Compound, Space group, System, Theory, Remark, Result, lab value
johachidolite AlCaB3O7, -, -, HSE06, -, calculated direct band gap 7.28 eV; crystal density 3.46 g/cc; E_hull (compound itself excluded from the hull) 6 meV atom⁻¹, density 3.44 g/cm³ (johachidolite)
V2La2NaKO8, "P4mm, #99", -, r2SCAN, -, shear modulus 44 GPa; Young's modulus 112 GPa, -
Hg2Cd5Zn2Te3Se6, P1, "temperature: 300, carriers: electrons, doping: 19", strained cells' stresses (r²SCAN+rVV10), -, longitudinal modulus C_L as entered in AMSET 74 GPa, -
BeSnAs2, Pna21, -, r2SCAN, -, E_f -0.24 eV/atom, -
IrNi4Er, "P6/mmm, #191", -, r2SCAN, 4f moments left out; the magnetic order is undecided, largest atom-resolved magnetic moment 0.49 μB; net magnetization 0.00 T; Fermi-level spin polarization magnitude 0.00 %; magnetic energy difference ΔE = E_other − E_FM (lowest-energy other order) 0.0 meV per magnetic atom, -
chalcopyrite BeSiN2, -, -, "a calculation of effective masses (r²SCAN on HSE06's structure, without spin-orbit coupling)", -, energy separation to the next band at the valence band maximum 0.01 eV, -
Zn3BeMg2P4, "P-3m1, #164", -, r2SCAN, -, shear modulus 46 GPa; Young's modulus 117 GPa, -
Mg3GeN, "Pm-3m, #221", -, r2SCAN, -, crystal density 3.48 g/cc; E_hull (compound itself excluded from the hull) 100 meV atom⁻¹; cohesive energy (E_coh) 3.28 eV/atom; electronic DOS g(E_F) 0.59 per eV per atom, -
CsCuSnS3, P2221, -, r²SCAN+rVV10, -, average volume per atom 24.9 Å³/atom, -
Ni3CoAs8, "R-3, #148", -, r2SCAN, -, average volume per atom 15.8 Å³/atom, -
TlRe2O8, P-1, (001) surface, band alignment in G0W0 (on r²SCAN's bands), -, G₀W₀ ionization energy (IE) of the lowest-energy facet 9.97 eV; G0W0 electron affinity 5.65 eV, -
Ag15B16BrO32, P1, -, r²SCANh, -, average volume per atom 14.7 Å³/atom, -
Co4CsO8, "P6_3/mmc, #194", (0001) slab, r2SCAN, -, work function Φ 3.46 eV, -
Hg2Ti3C2, "R-3m, #166", -, r2SCAN, -, average volume per atom 14.4 Å³/atom, -
YNaC, "I4/mmm, #139", -, r2SCAN, -, E_f 0.17 eV/atom, -
AgCa2AsSe, "P-6m2, #187", -, r2SCAN, -, E_f -1.38 eV/atom, -